Simulation summary

## Si dangling bond back-bonded to two Si and one O near the HfSiO4/Si(001) interface, 0.6 Å into the Si from interface 2, the lower (001) face of Si against HfSiO4, total charge 0, reaction: Si• + H2O → Si-OH + H
HSE06 + transition-state theory with a kT/h prefactor results
remark: one path at one site in one model; the bonds that change differ from those named; the released atom ends up bonded, not free; the products have a lower arrangement; not checked against measurements
log10 of the zero-point-corrected reverse rate per second (at 125 °C): 5.0
log10 of the zero-point-corrected reverse rate per second (at 400 °C): 8.5

## slab model of the orthorhombic Pca21 ZrO2 (110) surface (free-standing, 8 cation layers), polar axis c, with 1 H2O taken up on each face per 37 Å² cell
r2SCAN+rVV10 results
remark: not checked against measurements
mean bond length of O bound to 3 cations (at the surface): 2.11 Å
mean Bader charge of O bound to 3 cations (at the surface): -1.31 e
mean bond length of OH bound to 1 cation (at the surface): 2.01 Å
mean Bader charge of OH bound to 1 cation (at the surface): -0.69 e
mean bond length of OH bound to 2 cations (at the surface): 2.21 Å
mean Bader charge of OH bound to 2 cations (at the surface): -0.71 e

## amorphous 2:1:2 indium-gallium-zinc oxide, Ga atom (bonded to 4 O; 3.66 Å from the defect) at an O vacancy (charge +2; the missing O was bonded to 3 In; nearest metals In at 2.2 Å, In at 2.9 Å, In at 3.0 Å, Zn at 3.1 Å and Ga at 3.6 Å)
DFT (r2SCAN) results
remark: not checked against measurements; a learned potential made the glass; without the cell's charged background, about 0.2 eV higher per unit of positive charge; with the core hole its sign may differ
initial-state Ga 1s binding-energy shift (relative to its element's mean in the defect-free film): 0.03 eV
initial-state Ga 1s binding-energy shift (relative to the same atom without the defect): 0.14 eV

## free-standing (-111) slab of monoclinic (P21/c) HfO2 with 6 cation layers, bare, doped with 1 Y for Hf and 1 interstitial H per 44 Å² cell, dopants in the middle layers
r2SCAN on r2SCAN+rVV10 geometries results
remark: not checked against measurements
solution energy (taking up bixbyite Y2O3 and H2O and giving off monoclinic HfO2): 0.218 eV per Y
magnitude of the change on doping in the vacuum-level step: 0.13 eV

## NiCl2(10-14), reaction Ni* + 2 Cl* + PMe3(g) → Ni vacancy + NiCl2(PMe3)(g) at a top Ni atom (originally bonded to 5 Cl), 1.44 nm² cell
ωB97M-V//r2SCAN+rVV10 results
remark: not checked against measurements; a structure isn't fully relaxed; another spin state is close in energy
overall reaction energy per atom removed: 2.14 eV

## B in place of one Ti atom 4.6 Å below the Si/Ti-terminated C54-TiSi2(131) surface, axes a < b < c, B relaxes off the site
rev-vdW-DF2 results
remark: this method missed its lab check on pure metals; metastable, as the impurity lies lower away from the site
substitution energy (B taken from gaseous BH3 minus 3/2 H2, Ti returned to solid Ti): 3.55 eV

## the gas-phase dissociative ionization e⁻ + CoO → Co⁺ + O + 2 e⁻
CCSD(T)//ωB97X-D3(BJ) results
remark: not checked against measurements; a large triples correction
thermochemical threshold energy at 0 K: 11.89 eV

## wurtzite Al0.750Gd0.250N, 180° domain wall, (10-10) wall plane, the zigzag inversion boundary IDB*, one random arrangement of 216 sites
r2SCAN+rVV10 results
lattice constant a (of a single domain): 3.297 Å
lattice constant c (of a single domain): 5.149 Å

## an adlayer of atomic Rh on Si-terminated MnP-type RhSi(011) (axes b < a < c), 1.58 nm² cell
RPBE//rev-vdW-DF2 results
remark: not checked against measurements; the surface itself rearranges; lies above a mixture of thinner and denser layers in rev-vdW-DF2
mean formation energy per adsorbate (7.6 per nm², against Rh(s)): 0.29 eV
mean formation energy per adsorbate (10.1 per nm², against Rh(s)): 0.24 eV
mean formation energy per adsorbate (15.2 per nm², against Rh(s)): 0.22 eV

## gaseous CO2, name: carbon dioxide
PBE0-D3(BJ)//ωB97X-D3(BJ) results
vertical ionization energy: 13.74 eV
adiabatic ionization energy: 13.64 eV

## layered hexagonal (held flat) GaN with Ca on 16.7% of the cation sites and Ge on 16.7% of the cation sites, stress-free, one quasi-random Ga32Ca8Ge8N48 cell
DFT-LDA results
remark: not checked against measurements
energy relative to the wurtzite phase: 366.5 meV per formula unit

## m-HfO2, Tc on Hf's site, net spin 0 μB at charge -3 and 1 μB at charge -4, in a metastable form at charge -3
DD-r2SCAN results
remark: one charge is never the lowest (negative U); a lower electronic state was found; such values missed their lab check
vertical emission energy if radiative (electron capture at charge -3): 1.18 eV
vertical photoionization energy (electron release from charge -4): 3.33 eV

## gas-phase dissociative ionization e⁻ + AlCl2(OEt) → AlCl(OEt)⁺ + Cl + 2 e⁻
PBE0-D3(BJ)//ωB97X-D3(BJ) results
remark: not checked against measurements
thermochemical threshold energy at 0 K: 12.13 eV

## gas-phase reaction Mg(EtCp)2 + HF → Mg(EtCp)F + EtCpH
transition-state theory on ωB97M(2)//PBE0-D3(BJ) results
remark: not checked against measurements; the reactants first form a complex; the barrier from the reactants' complex may be much higher
log10 of the rate per molecule in s⁻¹ under 100 Pa of the co-reactant (200 °C): 5.5
log10 of the rate per molecule in s⁻¹ under 100 Pa of the co-reactant (300 °C): 5.1
log10 of the rate per molecule in s⁻¹ under 100 Pa of the co-reactant (400 °C): 4.8

## amorphous InGaZnO4, O atom (bonded to 1 In and 2 Zn at 1.93 to 2.12 Å), defect-free, quenched sample 3
HSE06 on r2SCAN geometries results
remark: such values missed their lab check; a learned potential made the glass
quadrupole coupling C_Q of ¹⁷O: 4.42 MHz

## H3PO4-mediated Si–O bond scission in aqueous Si(OH)3-OTi(OH)3 (a molecular model of titanium silicate), 3 further explicit waters, etchant at 1 mol/L, associative path
ωB97M-V/SMD//B3LYP-D4 results
remark: this method missed its lab check; a lower path may exist; the metal has fewer neighbors than in many solids, so may react far more easily than its film; the metal may hold too few waters; forms with a further bridge, which can be much lower, were left out
Gibbs energy barrier at 25 °C (largest rise from the reactants or any minimum reached first): 74.3 kJ/mol
log10 of the Eyring rate per bond in s⁻¹ (25 °C, 1 mol/L of etchant): -0.2